DFT results

Crystal & Symmetry & System & Functional & Remark & Base-10 logarithm of the number of vacancies per host atom needed to bind half of the iodine atoms at 100 °C & Base-10 logarithm of the number of vacancies per host atom needed to bind half of the iodine atoms at 400 °C & Base-10 logarithm of the number of vacancies per host atom needed to bind half of the iodine atoms at 800 °C \\
\hline
AlTiN$_2$ & I4$_1$/amd, tetragonal & bound I–vacancy pair, with the vacancy on the Al site, & RPBE on rescaled r2SCAN geometries & not checked against measurements; the small cell strains the interstitial, raising its energy; the lone vacancy reconstructs, with one Ti atom moved from its own site to a site of Al & -49.7 & -27.5 & -17.2 \\
rhodium silicide & Pnma, orthorhombic & bound I–vacancy pair, with the vacancy on the Rh site, & PBEsol on rescaled r2SCAN geometries & not checked against measurements; the lowest interstitial has a host atom off its site, which may take a high barrier to reach; the small cell strains the interstitial, raising its energy & -40.2 & -22.3 & -14.0 \\